| crystal | case | method | remark | result |
|---|---|---|---|---|
| parallel bilayer of GaSe-type AlSe on HfSe2 in AbC CaaC stacking | sites lettered from the bottom, anions in capitals, strained to a common lattice | HSE06-D3(BJ) on r²SCAN+rVV10 geometries | not checked against measurements | potential step (top vacuum minus bottom vacuum) 75.0 mV |
| a bilayer of GaSe-type GaInSe2 (Se-In-Ga-Se from the bottom) on ZrSe2 in AbC AccA stacking | sites lettered from the bottom, anions in capitals, strained to a common lattice | HSE06-D3(BJ) on r²SCAN+rVV10 geometries | not checked against measurements | potential step (top vacuum minus bottom vacuum) 309.4 mV |
| 4-layer stack of WSi2N4 in AbBcBbA CaAbAaC AbBcBbA BcCaCcB stacking | sites lettered from the bottom, anions in capitals | HSE06-D3(BJ) on r²SCAN+rVV10 geometries | not checked against measurements | potential step (top vacuum minus bottom vacuum) 129.7 mV; out-of-plane 2D polarisation (positive upwards) 1.148 pC/m |
| a parallel bilayer of MgBr2 on GaSe midway between AbbA BcA and AbbA CaB stacking | sites lettered from the bottom, anions in capitals, strained to a common lattice | rev-vdW-DF2 | not checked against measurements | potential step (top vacuum minus bottom vacuum) 106.0 mV |
| antiparallel-stacked CdCl2 bilayer in the AbC AcB configuration | sites lettered from the bottom, anions in capitals | HSE06-D3(BJ) on r²SCAN+rVV10 geometries | not checked against measurements | potential step (top vacuum minus bottom vacuum) -14.4 mV |
| bilayer of GaSe-type Ga2SSe (Se-Ga-Ga-S from the bottom) on GaSe midway between AbbA BccB and AbbA CaaC stacking | sites lettered from the bottom, anions in capitals, strained to a common lattice | rev-vdW-DF2 | not checked against measurements | potential step (top vacuum minus bottom vacuum) -265.5 mV |
| SnSSe-GaSe heterobilayer in AbbA CbA stacking with SnSSe uppermost, its Se atoms at the interface, Sn in the middle and S outermost | sites lettered from the bottom, anions in capitals, strained to a common lattice | rev-vdW-DF2 | not checked against measurements | potential step (top vacuum minus bottom vacuum) -405.7 mV; interlayer shear mode of rigid layers 15.5 cm^-1; rigid-layer breathing mode frequency 26.3 cm^-1 |
| two-layer HfSSe on SnS2 heterostructure in the AbC CaB stacking, with S-Hf-Se sequence from the bottom in the top layer | sites lettered from the bottom, anions in capitals, strained to a common lattice | HSE06-D3(BJ) on r²SCAN+rVV10 geometries | not checked against measurements | potential step (top vacuum minus bottom vacuum) -87.9 mV |
| bilayer of HfSSe (S-Hf-Se from the bottom) on GaSe midway between AbbA BcA and AbbA CaB stacking | sites lettered from the bottom, anions in capitals, strained to a common lattice | rev-vdW-DF2 | not checked against measurements | potential step (top vacuum minus bottom vacuum) -59.0 mV |
| AbC AcB-stacked antiparallel heterobilayer of CdI2-type ZnBr2 (top) and ZrS2 (bottom) | sites lettered from the bottom, anions in capitals, strained to a common lattice | HSE06-D3(BJ) on r²SCAN+rVV10 geometries | not checked against measurements | potential step (top vacuum minus bottom vacuum) 66.6 mV |
| a bilayer of H-MoSTe (S-Mo-Te from the bottom) in AbA CbC stacking | sites lettered from the bottom, anions in capitals | rev-vdW-DF2 | not checked against measurements; rough, as the gap is nearly or fully closed | potential step (top vacuum minus bottom vacuum) 2521.6 mV; interlayer shear mode of rigid layers 13.0 cm^-1; rigid-layer breathing mode frequency 27.9 cm^-1 |
| bilayer of α-In2Se3-type Al2Te3 (fourfold side down) midway between AbBcA BcCaB and AbBcA CaAbC stacking | sites lettered from the bottom, anions in capitals | HSE06-D3(BJ) on r²SCAN+rVV10 geometries | not checked against measurements; rough, as the gap is nearly or fully closed | potential step (top vacuum minus bottom vacuum) -2829.6 mV |